Simulation summary

crystal & system & functional & result \\
\hline
(101) surface of α-cristobalite SiO$_2$ with 4.9 Q³ silanols per nm² & reaction O-H* + BF3 → O-BF2* + HF (first ligand exchange), periodic cell with a 1.63 nm² cross section & HSE06-D3(BJ)//r2SCAN+rVV10 & calculated HOMO–LUMO gap of the thin slab before reaction (including surface states) 7.75 eV; E$_{HOMO}$ (slab, vs. vacuum, before reaction) -9.19 eV; pre-reaction slab LUMO (vs. vacuum) -1.44 eV; calculated thin-slab E$_g$ at the TS including surface states 7.75 eV; calculated thin-slab E$_g$ including surface states after reaction and desorption of any gaseous byproduct 7.82 eV; highest occupied level of the slab relative to the vacuum level after the reaction and removal of any gaseous product -9.30 eV \\
β-phase Si$_3$N$_4$(0001) at coverages of 6.0 NH$_2$ nm⁻² and 6.0 NH nm⁻² & reaction Ga-N-H* + TiCl4 → Ga-N-TiCl3* + HCl (next cycle's ligand exchange; following N-H* + GaMe3 → N-GaMe2* + CH4 and then N-GaMe2* + NH3 → N-GaMe(NH2)* + CH4 and then N-GaMe(NH2)* + NH3 → N-Ga(NH2)2* + CH4; the grafted Ga is bonded to one N and one NH2 of the surface), periodic cell with a 1.50 nm² cross section & HSE06-D3(BJ)//r2SCAN+rVV10 & calculated HOMO–LUMO gap of the thin slab before reaction (including surface states) 4.24 eV; E$_{HOMO}$ (slab, vs. vacuum, before reaction) -5.10 eV; pre-reaction slab LUMO (vs. vacuum) -0.86 eV; calculated thin-slab E$_g$ including surface states after reaction and desorption of any gaseous byproduct 3.35 eV; highest occupied level of the slab relative to the vacuum level after the reaction and removal of any gaseous product -6.31 eV; lowest unoccupied energy level of the product slab with respect to vacuum, without any gaseous by-product -2.95 eV \\